{"formula": "barium cyanamide", "sg": "R-3m, #166", "case": "(0001) plane strained biaxially by -0.5%", "xc": "SCAN+rVV10", "volume [Å³ per atom]": 20.0}
{"formula": "Pt5Cu", "sg": "Amm2, #38", "xc": "GGA-PBEsol", "theoretical band gap [eV]": 0.00}
{"formula": "ordered Sc3Al0.5Ga0.5Si2", "sg": "C2/m, #12", "xc": "HSE", "density of states within about 0.4 eV of the Fermi level [states/eV per atom]": 0.404, "highest zone-centre vibration of the computed cell [cm⁻¹]": 393.7, "energy of mixing from Sc3AlSi2 and Sc3GaSi2 in the Immm structure [meV/atom]": -0.037}
{"formula": "Ti2HfGa5", "sg": "I4mm, #107", "xc": "GGA-PBEsol", "remark": "without LO-TO splitting", "highest zone-center phonon frequency [cm⁻¹]": 262}